Computed values

strontium orthogermanate (Sr2GeO4) (Fddd), (010)-oriented surface, 13.0 Å film by OFR2 => CBM depth below vacuum 2.4 eV
Zr2Pt2Ga (C2/c) by DFT (PBEsol) => θ_D from elastic constants 264.3 K
Cd4Mg2SSe5 (Pm), point defect Sb_Se (site 1 of 5), 1 in 10 by DFT (LDA) => computed largest E_g near the Fermi energy 0.478 eV, computed HOMO-LUMO energy gap ΔE_HL 0.000 eV
CoPtSe4 (C2/m) by r2SCAN+rVV10 => electronic density of states near the Fermi level (within about 0.2 eV) 0.289 states/eV per atom